wurtzite-stannite copper cadmium germanium sulfide
functional: r²SCAN
total magnetic moment per atom: 0.00 μB/atom

Hg2HfDy (Fm-3m, #225)
functional: r²SCAN
remark: 4f moments left out
total magnetic moment per atom: 0.27 μB/atom

IrNaSe2 (P-3m1, #164)
functional: r2SCAN+rVV10
total magnetic moment per atom: 0.00 μB/atom

TiLi2Se3 (C2/m, #12)
functional: r2SCAN+rVV10
total magnetic moment per atom: 0.00 μB/atom

BiAlTeO6 (P312)
functional: r²SCAN
total magnetic moment per atom: 0.00 μB/atom

OsMo4Si3 (I4/mcm, #140)
functional: r²SCAN
total magnetic moment per atom: 0.00 μB/atom

Ti2Sr2BaGeO9 (P4/mmm, #123)
functional: r2SCAN+rVV10
total magnetic moment per atom: 0.00 μB/atom

Sn2GaNiCo2 (Cmmm, #65)
functional: r²SCAN
total magnetic moment per atom: 0.00 μB/atom

ZnGe3Si4As2 (I-4m2, #119)
functional: r²SCAN
total magnetic moment per atom: 0.00 μB/atom

Ge3Te4 (R-3m, #166)
functional: r2SCAN+rVV10
total magnetic moment per atom: 0.00 μB/atom

FeTa4P (P4/mcc, #124)
functional: r²SCAN
remark: the magnetic order is undecided
total magnetic moment per atom: 0.00 μB/atom

CdK2GeTeSeS2 (Cm, #8)
functional: r2SCANh
total magnetic moment per atom: 0.00 μB/atom

AgTe2 (P-3m1, #164)
functional: r2SCAN+D4
total magnetic moment per atom: 0.00 μB/atom

Ti2NbB6 (P6/mmm)
functional: r²SCAN
total magnetic moment per atom: 0.00 μB/atom

GaNiCoFe (F-43m, #216)
functional: r²SCAN
total magnetic moment per atom: 1.35 μB/atom

Ga3Mo4Se11 (P321)
functional: HSEsol
total magnetic moment per atom: 0.00 μB/atom